[PET-OMat-S (machine-learned potential)] RbVOBr2Cl2 [C2, monoclinic] (remark: doubtful: it relaxed to a cell whose proportions differ from the given one's by over 8%): polycrystalline transverse sound velocity = 1.051 km/s, Debye temperature (elastic) = 107.8 K
[MACE-MPA-0 (machine-learned potential)] MgCd3Se3S [R3m, rhombohedral]: polycrystalline transverse sound velocity = 1.771 km/s, Debye temperature (elastic) = 194.2 K
[PET-OMat-S (machine-learned potential)] B5P2AsBiSb [P1]: polycrystalline transverse sound velocity = 4.248 km/s, Debye temperature (elastic) = 564.8 K
[PET-MAD-S 1.6 (machine-learned potential)] Cu2InBTeSe3 [P1, triclinic]: polycrystalline transverse sound velocity = 2.253 km/s, Debye temperature (elastic) = 268.2 K
[DFT (PBEsol)] CoPdNi2N [P4/mmm] (remark: not the ground state): polycrystalline transverse sound velocity = 2.827 km/s, Debye temperature (elastic) = 432.9 K
[r2SCAN meta-GGA] Ta3Cd [Cmmm]: polycrystalline transverse sound velocity = 1.854 km/s, Debye temperature (elastic) = 234.8 K
[r2SCAN meta-GGA] Ag3TaS2Te2 [C2, monoclinic]: polycrystalline transverse sound velocity = 1.214 km/s, Debye temperature (elastic) = 135.7 K
[PET-OMat-S (machine-learned potential)] LiAg2NbSe3S [Cm, monoclinic]: polycrystalline transverse sound velocity = 1.462 km/s, Debye temperature (elastic) = 156.6 K
[DFT (PBEsol)] Ga2AsPSe6Te2 [P1, triclinic]: polycrystalline transverse sound velocity = 1.483 km/s, Debye temperature (elastic) = 164.4 K
[MACE-MPA-0 (machine-learned potential)] Ta-Nb-W-Mo compound TaNb3W2Mo2 [I4mm, tetragonal]: polycrystalline transverse sound velocity = 2.528 km/s, Debye temperature (elastic) = 329.9 K
[DFT (PBEsol)] TiSn3O8 [C222]: polycrystalline transverse sound velocity = 2.974 km/s, Debye temperature (elastic) = 421.5 K
[DFT (PBEsol)] lanthanum gold oxide (LaAuO3) [Ama2, orthorhombic]: polycrystalline transverse sound velocity = 2.411 km/s, Debye temperature (elastic) = 326.8 K